Calculated properties

Within PBEsol, cubic SnSi3Ge4 (P-43m, no. 215) is found to have a ΔE_f of 0.05 eV/atom. Within PBE+D3(BJ), orthorhombic MgCdHgTe3 (C222, no. 21) (remark: doubtful: it includes the strain energy of another functional's geometry) is found to have a ΔE_f of -0.42 eV/atom. Within PBE, tetragonal TaNbRu2 (P4/mmm, no. 123) is found to have a ΔE_f of -0.28 eV/atom. Experimentally, Li3As (P63/mmc) has a formation enthalpy of -340 kJ/mol. cubic Li3As (Fm-3m, no. 225) was studied in PBE+D3(BJ) (remark: doubtful: it includes the strain energy of another functional's geometry), where its ΔE_f equals -0.77 eV/atom. trigonal VCrSe2 (P-3m1, no. 164) was studied in SevenNet-0 (machine-learned potential) (remark: not the ground state), where its ΔE_f equals -0.42 eV/atom. Experiment gives MoO3 (Pnma) a formation enthalpy of -712 kJ/mol (298 K). Within r2SCAN, MoO3 (P6/mmm) is found to have a ΔE_f of -1.96 eV/atom. rhombohedral Li8HfO6 (R-3, no. 148) was studied in WC (remark: doubtful: it includes the strain energy of another functional's geometry), where its ΔE_f equals -2.29 eV/atom. Within PBEsol, monoclinic NaAgF2 (Pm, no. 6) is found to have a ΔE_f of -1.78 eV/atom. tetragonal Al2AsPO8 (I-4, no. 82) was studied in PBE+D3 (remark: doubtful: it includes the strain energy of another functional's geometry), where its ΔE_f equals -2.08 eV/atom. Within LDA, triclinic HfTiCl8 (P-1, no. 2) (remark: doubtful: it includes the strain energy of another functional's geometry) is found to have a ΔE_f of -1.91 eV/atom. Within r2SCAN, tetragonal WMoO6 (P4mm, no. 99) is found to have a ΔE_f of -2.18 eV/atom. A two-dimensional crystal of SnPtSe2S2 was studied in WC (remark: doubtful: it includes the strain energy of another functional's geometry), where its ΔE_f equals -0.42 eV/atom. When SrS (Fm-3m) is measured, the formation enthalpy is -472.4 kJ/mol (298 K). NaCl-type SrS was studied in LDA, where its ΔE_f equals -2.48 eV/atom. CuPt-type InGaAs2 was studied in PET-OMAD-S (machine-learned potential), where its ΔE_f equals -0.23 eV/atom. Within PET-OMat-S (machine-learned potential), a two-dimensional crystal of W4TeS7 is found to have a ΔE_f of -0.58 eV/atom. orthorhombic CoNiB2 (Amm2, no. 38) was studied in PBEsol, where its ΔE_f equals -0.37 eV/atom.